Simulation summary

Formula  Case  Method  Lowest optical phonon at the zone centre (negative if imaginary) [cm⁻¹]
α-Al4SiC4  -1.5% biaxial strain in the (0001) plane  r²SCAN  84.39